a-InGaZnO4 obtained at a quenching rate of 270 K ps⁻¹, O atom (bonded to 1 In, 1 Ga and 1 Zn; 3.79 Å from the defect) at interstitial H (charge +1; as a hydroxyl; nearest metals In at 2.5 Å, Zn at 2.5 Å, Zn at 2.7 Å, Zn at 2.7 Å and In at 2.7 Å)
functional: HSE06 on r2SCAN geometries
remark: such values missed their lab check; a learned potential made the glass
¹⁷O quadrupolar coupling constant C_Q: 5.96 MHz